| Formula | Space group | Case | Functional | Result |
|---|---|---|---|---|
| Ir | Fm-3m | solute Mo on the (111) surface, unreconstructed, with the B step (close-packed, with a triangular microfacet), on the vicinal (332) surface with terraces 12.5 Å wide, one Mo per 8.1 Å of step, with Mo as an adatom on the terrace, in an hcp hollow | r2SCAN+rVV10 on rescaled PBEsol geometries | local magnetic moment on Mo 0.0 μB |
| Cu | #225 | Mo-Ti complex formed by replacing two Cu atoms with one Mo and one Ti, 108-site supercell, 4.41 Å apart, on lattice sites 4.37 Å apart, sharing 2 host neighbours | r2SCAN | local magnetic moment on Mo 0.01 μB; local magnetic moment on Ti 0.00 μB |